With PBEsol+DMFT, we obtain for CrMo2S2Se4 (P3m1, No. 156) (remark: not the ground state; doubtful: the cells may differ in a second way, such as a distortion that only some of them made, so their differences needn't come from the stated change) a largest lasting moment of a d shell in the paramagnet of 0.488 μB and a largest instantaneous moment of a d shell of 2.069 μB.
With r2SCAN, we obtain for a (100)-oriented PtCo2Rh surface (I-4m2, No. 119) (5.5 Å thick) a magnetic moment of 1.4 μB per atom.